Calculated properties

compound	space group	case	method	remark	result
MgO	-	vacancy-B pair (v(Mg)–B(Mg)), charge -1, Cs symmetry, local vibrational mode: the highest of 4	r²SCAN	-	fractional contribution of the defect's boron atom to the kinetic energy of the mode 0.76; mode kinetic energy fraction on O at 1.39 Å from the defect B atom (higher value of 2 such neighbors) 0.11; KE(O)/KE(mode) for O at 1.39 Å from defect B (lower ratio of 2 such atoms) 0.11; angular deviation from ⟨110⟩ of the motion of the boron atom in the defect 0 deg
gas-phase conversion of SiCl(CH3)3 to CH3SiCl(CH3)PH2 via protonolysis by PH3 with release of CH4	-	-	r²SCAN-D4//ωB97X-D3(BJ)	the same calculation in ωB97M-V missed its lab check on activation energies	enthalpy barrier at 298 K with respect to the free reactants on the singlet potential energy surface 249.7 kJ/mol
Si2H6 adsorption complex on an isolated two-dimensional WS2 single layer	-	associative (non-dissociative) adsorption at 0.72 nm⁻²	r²SCAN+rVV10	some Bader basins are ill defined	net atoms-in-molecules (Bader) charge on the adsorbate 0.00 e
diffusion of the pair of substitutional Mo and a vacancy on Al sites along the (211) twin boundary in θ-CuAl2	-	-	GGA-PBEsol	not checked against measurements; a lower path may exist	energy barrier to migration along [01-1] 1.49 eV; in-plane diffusion barrier normal to [01-1] 1.49 eV; minimum migration barrier over directions, relative to the bulk value 0.19 eV; migration barrier in the easiest direction minus the bulk's, plus the segregation energy -0.64 eV
H at the Σ5 (310)[001] symmetric tilt grain boundary in bcc W	-	one solute atom per 0.79 nm²	GGA-PBEsol	the same calculation in r2SCAN missed its lab check	segregation energy at the most stable site, relative to an interstitial site in bulk W (negative = favorable segregation) -1.08 eV
4H-SiC	P63mc	Si on C's site next to a vacancy of C, on the quasi-cubic site of C and the quasi-cubic site of C, net spin 1 μB at charge -1 and 0 μB at charge -2	HSE	the same atoms are lower as another defect; it has rearranged away from the named sites; such values missed their lab check	energy released on relaxing charge state -1 from the equilibrium geometry of charge state -2 to its own 0.61 eV; energy released on relaxing charge state -2 from the equilibrium geometry of charge state -1 to its own 0.69 eV
amorphous GaZnO_x (Ga/Zn = 1/2)	-	O atom (bonded to 2 Ga and 2 Zn; 3.17 Å from the defect) at an O vacancy holding two H (charge 0; as two H on metals; the missing O was bonded to 2 Ga and 1 Zn; nearest metals Zn at 1.7 Å, Ga at 2.3 Å, Ga at 2.3 Å, Zn at 3.4 Å and Ga at 3.4 Å)	LAK on r²SCAN geometries	such values missed their lab check; a learned potential made the glass	C_Q (e²qQ/h) of ¹⁷O 1.75 MHz
substitutional Zr on the Ta site in amorphous Ta39Al14N47	-	site-averaged	RPBE on r²SCAN geometries	not checked against measurements; a learned potential made the glass; sites were chosen for an easy hop of the host's atom	binding energy with an adjacent tantalum vacancy, positive when binding is favorable 0.08 eV; Em (hop into adjacent Ta vacancy) 1.04 eV; relative activation energy for vacancy hopping vs Ta (barrier difference less binding) -0.48 eV
hydroxylated anatase TiO2(001), with 4.7 terminal OH per nm²	-	reaction O-H* + O-Ti(OMe)3* → (O)2Ti(OMe)2* + MeOH (later ligand exchange; following O-H* + Ti(OMe)4 → O-Ti(OMe)3* + MeOH; the grafted Ti is bonded to one O and one OH of the surface), 1.28 nm² cell	RPBE//r²SCAN+rVV10	r2SCAN+rVV10 missed its lab check on barriers; may be largely strain; other bonds change too	overall energy barrier including desorption (largest rise from any state to a later one) 1.00 eV
reaction MoHCp(CO)3* → MoHCp(CO)2* + CO* on Mo(110) precovered with 11.4 H per nm²	-	lateral cell area: 1.75 nm²	rev-vdW-DF2	the saddle has no imaginary mode on a rigid slab; DFT didn't follow the whole path; the saddle is mainly another motion than the bond's breaking	Mo-C bond length in the transition state (breaking bond) 2.65 Å; Q_ads^TS (Bader, net) -2.71 e; ZPE(TS) − ZPE(reactant state) -0.01 eV
In-doped wurtzite CdSe (P6₃mc) with 6.25% of the Cd sites replaced by In (1.1×10²¹ cm⁻³)	-	neutral dopant repeated periodically, cell clamped at the dopant-free r2SCAN+rVV10 lattice, SO coupling ignored	r²SCAN	the same calculation in HSE06 missed its lab check; the mass is rough, as the band is strongly mixed	m*e,opt 0.504 m_0; unscreened Drude plasma energy 1.73 eV
the reaction SiH2I2* → SiH2I* + I* on Ni-terminated δ-Ni2Si(100) (axes b < a < c) precovered with 13.4 Si per nm²	-	1.05 nm² cell	RPBE//rev-vdW-DF2	not checked against measurements; the surface itself rearranges	ΔE of reaction with adsorbates at infinite separation -1.53 eV
a-ZrF4	-	reaction ZrI4* → Zr vacancy + ZrI4(g) at a top Zr atom (originally bonded to 6 F), A = 1.39 nm² per surface cell	rev-vdW-DF2//r²SCAN+rVV10	not checked against measurements; one site of one small amorphous model	energy to desorb the etch product 1.07 eV
thermal ALD growth of IrSi on the Si-terminated IrSi(011) surface (indexed with b < a < c) from sequential pulses of Ir(acac)(CO)2 and then Si3H8	-	doses: 10 Pa for 2 s then 100 Pa for 10 s, with 5 s purges, acac: acetylacetonate	a mean-field microkinetic model on rev-vdW-DF2 (worse than guessing on published processes)	this model missed its lab check; growth from the precursor alone may be false; the precursor already loosens a ligand as it lands; the model has no sink for the precursor's carbon, so any that stays limits growth; saturation is unsure, as dense layers rebuild the surface; no growth of IrSi, with solid SiO2 favoured; that may be false, as this functional puts deposition too far uphill	net growth per cycle (GPC) of Ir at 200 °C 0.050 atoms/nm²; net growth per cycle (GPC) of Si at 200 °C 0.083 atoms/nm²
Y-for-Hf substitution at the (010)-plane 180° ferroelectric domain wall in o-phase (Pca2_1) HfO2	-	tetragonal pattern not reversed, polar layers in register, biaxially strained -2% across the polar axis, charge -1, defect at (0, 0, 0) of the non-polar parent's unit cell, 52 Å² of wall per defect	LDA on r²SCAN+rVV10 geometries	not checked against measurements; uncorrected for its images' field, which can attract the wall	defect energy offset between the two domains, magnitude 0.000 eV
gas-phase abstraction reaction of Cl atoms with Al(C2H5)3 to give Al(C2H4)(C2H5)2 and HCl	-	-	PBE0-D3(BJ)//ωB97X-D3(BJ)	-	ΔHr(T = 298 K) -78.9 kJ/mol
an adatom of Pt on free-standing monolayer 1T-SnSe2	-	-	r²SCAN+rVV10	the adatom has sunk in, nearly as a split interstitial; such values missed their lab check	(2+/+) double donor level above the valence band -0.18 eV; (2+/+) double donor level below the conduction band 1.29 eV; ε(+2/+1) vs. vacuum -6.52 eV; (+/0) donor level above the valence band 0.36 eV; donor ionization energy (+/0) 0.75 eV; ε(+1/0) vs. vacuum -5.98 eV
W–N bond breaking by HF2⁻(aq) in the WO2(OH)-NHWO2OH cluster model of an oxidized W nitride surface	-	pathway with the entering group first bound to the metal, at 1 M etchant with 3 more explicit waters	LC-ωPBE-D3(BJ)/SMD//B3LYP-D4	this method missed its lab check; the metal has fewer neighbors than in many solids, so may react far more easily than its film; the metal may hold too few waters; ωB97M-V's barriers on metals are below measured ones; forms with a further bridge, which can be much lower, were left out	effective activation Gibbs energy at 25 °C (maximum rise above the lowest preceding minimum, reactants included) 34.2 kJ/mol; lg(k/s⁻¹) per bond from Eyring theory at 25 °C and c(etchant) = 1 mol/L 6.8
bulk ZnO (P63mc) in which rhenium occupies 2.78% of the zinc positions (impurity density 1.2×10²¹ cm⁻³)	-	periodic array of neutral dopants, undoped r2SCAN lattice, site symmetry 1, no SOC	HSE06 on r²SCAN geometries	not checked against measurements; another form is close in energy, and other methods may prefer it	theoretical mean E − E_VBM of the third-lowest majority-spin impurity band in the gap 1.63 eV; theoretical bottom of the third-lowest majority-spin impurity band in the gap (above the valence band edge) 1.43 eV; theoretical top of the third-lowest majority-spin impurity band in the gap (above the valence band edge) 1.71 eV; f_occ of the third-lowest majority-spin impurity band in the gap 100 %; share on Re of the third-lowest majority-spin impurity band in the gap 46 %; share on Re's neighbors of the third-lowest majority-spin impurity band in the gap 22 %
reaction Rh(cod)(Cp)* → Rh(cyclo[CCH2CH2CHCHCH2CH2CH])(Cp)* + H* on Rh(211) precovered with 11.2 H per nm²	-	1.78 nm² cell, cod: 1,5-cyclooctadiene	optB88-vdW//rev-vdW-DF2	the same calculation in rev-vdW-DF2 missed its lab check on clean surfaces' barriers; the barrier may be too high, as the path starts above the reactants' lowest state	transition-state energy referenced to the vapor-phase reactant -1.08 eV; change in apparent activation energy relative to the clean surface, both measured from the gas phase 1.57 eV
amorphous Al2O3 with 7.2 OH per nm²	-	O atom (bonded to C and Ti; one of 2 alike) of intact adsorbed Ti(OiPr)4, coverage 0.45 per nm²	r²SCAN ΔSCF on r²SCAN+rVV10 geometries	its lab check passed, but had no case like this; one small patch, and a learned potential made the glass; the surface is metastable, as it has a lower form; a bond of the surface opens	O 1s binding energy (referenced to the vacuum level of the adsorbate-free surface, calibrated to one measured line) 536.72 eV; ΔBE(O 1s) vs. the substrate peak 0.69 eV; initial-state O 1s chemical shift referenced to the substrate signal 1.22 eV; O 1s final-state shift vs. the substrate line -0.53 eV
bare hexagonal La2O3(0001) surface	-	Cl atom (bonded to 2 La of the surface) of reacted SiHCl3 (split into Cl2HSi (on La and O) and Cl (on La)), at a coverage of 0.83/nm²	r²SCAN ΔSCF on r²SCAN+rVV10 geometries	not checked against measurements; other products may be lower; a little less sure, as it converged slowly	Cl 2p3/2 core-level shift (CLS) from the line of Cl bound to Si in gas-phase SiHCl3 -4.22 eV; final-state effect on the Cl 2p3/2 core-electron binding energy shift from Cl bonded to Si in gaseous SiHCl3 -1.64 eV
TaP (100)	I41md	NbAs-type structure, 16.6 Å slab, relaxed in the 1×1 cell, a cut that shares one atomic plane's atoms between the two sides, with Ta and P outermost on both sides	r²SCAN	r2SCAN probably overstates the clean faces' magnetism; the clean faces are a reconstruction, which may need heat to form	workfunction (the lower of its 2 distinct values) 4.4 eV; workfunction (the higher of its 2 distinct values) 4.7 eV
reaction Ni(EtCp)2* → Ni(EtCp)* + (EtCp)* on Ni/Si-terminated NiSi(111) precovered with 2.6 Si per nm²	-	lateral cell area: 1.54 nm²	rev-vdW-DF2	DFT didn't follow the whole path	Ni-C bond length in the transition state (breaking bond) 2.07 Å; magnitude of the imaginary vibrational wavenumber at the saddle point, slab kept rigid 111 cm⁻¹; Q_ads^TS (Bader, net) -0.90 e; ZPE(TS) − ZPE(reactant state) -0.10 eV
amorphous GaZnO_x (Ga/Zn = 5/1)	-	O atom (bonded to 3 Ga; 2.85 Å from the defect) at an O vacancy holding two H (charge +2; as one H on metal and a hydroxyl; the missing O was bonded to 3 Ga; nearest metals Ga at 1.8 Å, Ga at 1.8 Å, Ga at 2.5 Å, Ga at 3.3 Å and Ga at 3.4 Å)	r²SCAN	not checked against measurements; a learned potential made the glass; without the cell's charged background, about 0.2 eV higher per unit of positive charge; with the core hole its sign may differ	O 1s binding energy shift in the initial-state approximation, relative to the O mean in the pristine film 0.33 eV; O 1s binding energy shift in the initial-state approximation, relative to the same atom without the defect 0.34 eV
amorphous mixed oxide of indium, gallium and zinc in the atomic proportions 3:1:1	-	O atom (bonded to 1 In and 2 Ga at 1.85 to 2.21 Å), pristine structure from quench run 6	r²SCAN	such values missed their lab check; a learned potential made the glass	C_Q (e²qQ/h) of ¹⁷O 3.38 MHz; ηQ 0.42
product complex of the gas-phase ligand exchange Nb(N(CH3)2)5 + BH3 → NbH(N(CH3)2)4 + BH2N(CH3)2	-	2S+1 = 1	ωB97X-D3(BJ)	-	B–N distance (bond formed in the reaction) 1.57 Å; boron-nitrogen bond order from Mayer analysis for the bond that the reaction forms 0.75
Nb2N	P-31m	vacancy-mediated Ir diffusion, Nb-site species + V_Nb pair, chemical-potential range cut off by elemental precipitation or spontaneous vacancies, stability against other compounds not imposed	RPBE on r²SCAN geometries	the same calculation in r2SCAN missed its lab check; diffusion in real samples may be far faster	Q with thermal equilibrium vacancies (Nb-rich limit) 4.92 eV; Q with thermal equilibrium vacancies (N-rich limit) 3.71 eV
Si–Ge bond scission in aqueous Si(GeH3)2(OH)-GeH3, a molecular model of SiGe, by H2O with the aid of H3PO4	-	3 added explicit waters, c(etchant) = 1 mol/L, associative path instead of the lowest path located	ωB97M-V/C-PCM//B3LYP-D4	this method missed its lab check; ωB97M-V's barriers for Ge and SiGe are far above those from measured etch rates	effective activation Gibbs energy at 25 °C (maximum rise above the lowest preceding minimum, reactants included) 108.1 kJ/mol
O-vacancy defect near the HfO2(100) (orthorhombic)/Al2O3 (amorphous) interface	-	layer: amorphous Al2O3, distance from interface 1: 1.3 Å, bonded atoms: 3 Al	HSE	one site in one model; a metastable level; this method missed its lab check; includes rebonding	frozen-geometry +1 → 0 transition level above the valence-band top of orthorhombic HfO2 5.09 eV; energy gained by relaxing the defect in charge state 0 from the geometry of charge state +1 1.77 eV; frozen-geometry 0 → +1 transition level above the valence-band top of orthorhombic HfO2 1.35 eV; energy gained by relaxing the defect in charge state +1 from the geometry of charge state 0 1.97 eV; offset ΔQ of the potential energy minima in the configuration coordinate diagram, +1/0 6.5 amu^½ Å
amorphous InGaZnO4 slab bearing 6.9 OH per square nanometer of surface	-	band of the O-H stretch of hydrogen-bonded OH bonded to Ga and In (the higher in wavenumber of 2 such; one mode per cell) at the reacting site after the step O-H* + WF6 → O-WF5* + HF, A_cell = 1.2 nm²	r²SCAN+rVV10	such values missed their lab check in r2SCAN+rVV10; one small patch, and a learned potential made the glass; the product may have lower forms	ν̃_harm 3637 cm⁻¹; vibrational wavenumber in the harmonic approximation with hydrogen exchanged for deuterium 2649 cm⁻¹
clean GaAs(110)	-	reaction Be (adatom) + Ga (top layer) → Be (top layer) + Ga (adatom) (incorporation of an adatom), 1.35 nm² cell	HSE06-D3(BJ)//r²SCAN+rVV10	not checked against measurements	incorporation energy ΔE (exothermic negative) -1.19 eV